1. ordered CdTe0.5S0.5 (#123): PBE (remark: doubtful: it includes the strain energy of another functional's geometry) E_mix (ref. CdTe and CdS, both Fm-3m) 88.89 meV atom⁻¹